cubic K₂TeBr₆
functional: DFT (PBE)
orientationally averaged effective hole mass (harmonic average): 1.724 m_e

Re2S4Cl5 (P1)
functional: rev-vdW-DF2
remark: doubtful
orientationally averaged effective hole mass (harmonic average): 3.864 m_e